Computed values

crystal & symmetry & system & theory & D(E) averaged from about 0.4 eV below to about 0.4 eV above E_F [states/eV per atom] \\
\hline
CrIr2Zn & P4/mmm & - & r²SCAN & 0.683 \\
SnSi8C & Cm & - & TPSS & 0.128 \\
NbWSiC3 & P3m1 & neutral Si-on-W antisite (Si_W), supercell of 24 atoms & GGA-PBEsol & 0.381 \\
Y3Co2Al9 & Immm & neutral C interstitial (C_i), supercell of 28 atoms & r²SCAN+rVV10+SOC & 0.329 \\